DFT results

Within DFT-r2SCAN, ScHfN2 (Pmmn) is found to have an electron-phonon resistivity at 300 K of 12.2 μΩ cm.

LuNi2CuZn2 (Cmmm, orthorhombic) was studied in DFT-r2SCAN, where its electron-phonon resistivity at 300 K equals 10.0 μΩ cm.

CaMg (Pm-3m) was studied in DFT-r2SCAN, where its electron-phonon resistivity at 300 K equals 8.2 μΩ cm.

ScMg2AlB8 (P6/mmm, hexagonal) was studied in DFT-r2SCAN, where its electron-phonon resistivity at 300 K equals 8.8 μΩ cm.

Within DFT-r2SCAN, Hf3Be4C5 (R-3m) is found to have an electron-phonon resistivity at 300 K of 14.9 μΩ cm.

Within DFT-r2SCAN, LiNi3B2 (P6222, hexagonal) is found to have an electron-phonon resistivity at 300 K of 20.6 μΩ cm.

ZnPt3O4 (P2/m, monoclinic) was studied in DFT-r2SCAN, where its electron-phonon resistivity at 300 K equals 8.3 μΩ cm.

Within DFT-r2SCAN, Sn3As2 (R-3m, rhombohedral) is found to have an electron-phonon resistivity at 300 K of 26.5 μΩ cm.